Task: estimate the DFT (r2SCAN) result for In4SiO4 (I41/a).
Answer: hole mass in the heaviest direction 1.52 mₑ, holes' distance to the next band at their edge 1.23 eV, electrons' least distance to the next band, among the states near their edge 0.47 eV, holes' least distance to the next band, among the states near their edge 0.87 eV, distance from the electrons' edge to the other spin's 0.00 eV and distance from the holes' edge to the other spin's 0.00 eV

Task: estimate the DFT (r2SCAN) result for Zn2GaSbO6 (R3).
Answer: hole mass in the heaviest direction 4.85 mₑ, holes' distance to the next band at their edge 0.37 eV, electrons' least distance to the next band, among the states near their edge 4.20 eV and holes' least distance to the next band, among the states near their edge 0.00 eV

Q: What does r2SCAN+rVV10 give for MnAlSi (Fdd2)?
A: The hole mass in the heaviest direction is 2.09 mₑ, the holes' distance to the next band at their edge is 0.47 eV, the electrons' least distance to the next band, among the states near their edge is 0.68 eV, the holes' least distance to the next band, among the states near their edge is 0.05 eV, the mean mass of the heavier carrier is 1.39 mₑ and the contrast between the electrons' and the holes' directions is 4.6.

Task: estimate the DFT (r2SCAN) result for BeGeN2 (Pna21).
Answer: hole mass in the heaviest direction 1.87 mₑ, holes' distance to the next band at their edge 0.06 eV, electrons' least distance to the next band, among the states near their edge 1.36 eV and holes' least distance to the next band, among the states near their edge 0.00 eV